DFT results

Within DFT-r2SCAN, trigonal BaPdTeO6 in P312, trigonal is found to have a Ba 5p electron count per atom (filled states) of 5.9, a centroid of the occupied Ba 5p PDOS (E_VBM = 0) of -10.41 eV, a Pd 4d electron count per atom (filled states) of 7.9, a centroid of the occupied Pd 4d PDOS (E_VBM = 0) of -3.44 eV, a Te 5s electron count per atom (filled states) of 0.7 and a centroid of the occupied Te 5s PDOS (E_VBM = 0) of -9.31 eV.
Within DFT-r2SCAN, monoclinic AgAu7In2Sb2 in C2/m, monoclinic is found to have a Vzz(Sb) of 11.5 ×10²¹ V/m², an electric field gradient asymmetry η at the antimony nucleus of 0.46, a Sb quadrupolar coupling constant CQ (absolute value) of 151 MHz and a highest nuclear quadrupole resonance frequency of antimony of 43.5 MHz.
La4MgRu in F-43m was studied in DFT-r2SCAN, where its average Bader charge of La equals 0.68 e, its average Bader charge of Mg equals -0.65 e and its average Bader charge of Ru equals -1.93 e.
Ag7SiF12 in R-3 was studied in DFT-HSE06, where its magnitude of the largest Ag magnetic moment within atomic spheres equals 0.11 μ_B.
Within r²SCAN+rVV10, C6H6AgNO2 in P21/c is found to have an Ag 4d electron count per atom (filled states) of 9.8, a centroid of the occupied Ag 4d PDOS (E_VBM = 0) of -1.74 eV, a C 2p electron count per atom (filled states) of 2.6, a centroid of the occupied C 2p PDOS (E_VBM = 0) of -5.38 eV, an O 2p electron count per atom (filled states) of 4.7 and a centroid of the occupied O 2p PDOS (E_VBM = 0) of -3.85 eV.
Bi2FeInO6 in R3 was studied in r²SCAN+U shifted to the HSE06 gap, where its direct optical absorption onset E_onset at 1 μm⁻¹ equals 3.51 eV, its calculated offset of the absorption onset above the band gap equals 0.04 eV, its direct optical absorption onset E_onset at 10 μm⁻¹ equals 3.63 eV, its direct absorption coefficient at 589 nm equals 0.00 per μm and its maximum theoretical PV efficiency for a 0.5-micrometer-thick absorber (direct absorption only) equals 1.2 %.
Within DFT-r2SCAN, tetragonal MnRuRh4 in P4/mmm, tetragonal is found to have a cell volume per atom of 13.6 Å³ per atom.
Li3Sm3ZrSe8 in R-3m was studied in r²SCAN+rVV10 shifted to the HSE06 gap, where its refractive index perpendicular to the c axis at 589 nm equals 3.04 and its c-axis refractive index at 589 nm equals 2.74.
trigonal ScPd2ZnAl2 in P-3m1, trigonal was studied in DFT-r2SCAN, where its Vzz(Al) equals 2.52 ×10²¹ V/m², its electric field gradient asymmetry η at the aluminum nucleus equals 0.00, its Al quadrupolar coupling constant CQ (absolute value) equals 8.94 MHz and its highest nuclear quadrupole resonance frequency of aluminum equals 2.68 MHz.
hexagonal Y3Co4Al12 in P6_3/mmc, hexagonal was studied in DFT-r2SCAN, where its Y 4d electron count per atom (filled states) equals 2.4, its occupied Y 4d band centre relative to EF equals -2.32 eV, its Co 3d electron count per atom (filled states) equals 8.1, its occupied Co 3d band centre relative to EF equals -1.64 eV, its Al 3p electron count per atom (filled states) equals 2.2 and its occupied Al 3p band centre relative to EF equals -3.58 eV.
Within DFT-r2SCAN, NiMn5S8 in F-43m is found to have a Re(ε) at 633 nm of 6.3 and an ε″(633 nm) of 6.8.
hexagonal LaPdGe in P-6m2, hexagonal was studied in DFT-r2SCAN, where its position of the reflectivity dip equals 530 nm and its reflectance at the dip equals 36 %.